Computed values

DFT (r2SCAN) predicts that (0001) cleavage through a layer of substitutional Se on Ru sites in Ru (space group P63/mmc, no. 194) (Se areal density 3.95 nm⁻², i.e. 1 per 4 in-plane primitive cells, uncharged cell, interlayer spacing 2.13 Å at the cut) (remark: this method missed its lab check) has a change in relaxed work of separation per Se atom (bulk-to-surface segregation energy, negative if embrittling) of -2.99 eV and a relative change in relaxed cleavage energy compared with the pristine crystal of -33.0 %.